Computed values

Formula, Space group, Method, Spectral reflectance R(λ) at 450 nm [%], Spectral reflectance R(λ) at 550 nm [%], Spectral reflectance R(λ) at 633 nm [%], Spectral reflectance R(λ) at 650 nm [%]
Ag3Zn2, No. 12, r2SCAN, 64, 72, 87, 88
Y2PdGa2, No. 12, r2SCAN, 38, 49, 56, 58
Sc3Co2, No. 164, r2SCAN, 48, 52, 52, 52
TaNbCSe2, No. 156, r2SCAN+rVV10, 37, 34, 42, 45
KLi4Ag3F12, No. 204, r2SCAN, 13, 11, 11, 11
YMg10Ag2, No. 69, r2SCAN, 75, 71, 69, 69
Pd3Zn3Al2, P-62m, r2SCAN, 57, 61, 62, 62
AsTe2, No. 62, r2SCAN+rVV10, 53, 49, 52, 52